Simulation summary

Task: estimate the PBEsol result for the (110) surface of PbClBr in Pnma (7.8 Å film).
Answer: electron affinity 3.43 eV